With rev-vdW-DF2, we obtain for MgTe (magnesium telluride) (space group P-3m1, #164) a calculated band gap of 1.87 eV. As measured, MgTe (phase not stated) has a band gap of 3.49 eV.
Calculations on Al3In4As4Sb3 (space group R3m, #160) with PBEsol yield a volume of 28.6 Å³/atom.
Calculations on Mn3Na2Cl8 (space group R-3m, #166) (parallel spin alignment) with B1WC yield a calculated band gap of 4.11 eV.
Calculations on TeBr4 (tellurium tetrabromide) (space group I41/amd, #141) with rev-vdW-DF2 yield a calculated band gap of 2.21 eV.
With PBEsol, we obtain for Ti3HfSi4 (space group Pmmm, #47) (uniaxially strained by -3% along [100]) a density of states within about 0.2 eV of the Fermi level of 0.579 states/eV per atom, an energy relative to the unstrained cell of 5.410 meV/atom and a uniaxial stress, positive in tension of -4.001 GPa.
Calculations on ZrS2 (space group P21/m) (on the lattice of CmS2) with PBEsol yield a density of states within about 0.4 eV of the Fermi level of 0.418 states/eV per atom.
With LDA, we obtain for ZnCoZr2 (space group P4/mmm, #123) (using the Ti2CoZn cell parameters) a density of states within about 0.2 eV of the Fermi level of 0.779 states/eV per atom and a mean Fermi velocity of 3.260 10⁵ m/s.
With r2SCAN, we obtain for Sn7Ni2La3 (space group Cmmm, #65) (uniaxially strained by -2.4% along [010]) a lattice constant a of 4.649 Å, a lattice constant b of 27.11 Å, a lattice constant c of 4.665 Å, a density of 7.710 g/cm³, a mean distance to the nearest neighbour of 2.790 Å and a shortest distance from La to its first shell of neighbours of 3.293 Å.
Calculations on hexagonal vanadium diboride with WC yield a density of states within about 0.2 eV of the Fermi level of 0.403 states/eV per atom and a mean Fermi velocity of 4.943 10⁵ m/s.
With PET-OMAD-S (machine-learned potential), we obtain for CdRh6Ir (space group P4/mmm, #123) (remark: without LO-TO splitting) a highest zone-center phonon of 239 cm-1.
Calculations on Ta5Sb (space group P2/m) with LDA yield a volume of 17.6 Å³/atom.
Calculations on beta-bismuth(III) oxide (uniaxially strained by +1% along [110]) with r2SCAN yield an energy relative to the unstrained cell of 0.234 meV/atom and a uniaxial stress, positive in tension of 0.710 GPa.
Calculations on Mg3La3Pt2Pd (space group P-62m) with r2SCAN yield a lattice constant a of 7.702 Å, a lattice constant c of 4.140 Å, a density of 7.700 g/cm³ and a mean distance to the nearest neighbour of 2.926 Å.
Calculations on Au2V (space group Immm, #71) with r2SCAN (remark: not the ground state; doubtful: it relaxed to a cell whose proportions differ from the given one's by over 8%) yield a magnetic moment of 0.74 μB/atom.
With HISS, we obtain for InTiF6 (space group R-3m, #166) a magnetic moment of 0.12 μB/atom.
Calculations on C7H3F2N (space group P21/m, #11) (under an applied pressure of 1 GPa) with PET-OMAD-S+D3(BJ) (machine-learned potential) (remark: without LO-TO splitting) yield a highest zone-center phonon of 3149 cm-1.